Simulation summary

Crystal, Symmetry, Method, Computed minimum direct energy gap [eV]
Pd2PtCd2O8, C2/m, r2SCAN, 1.419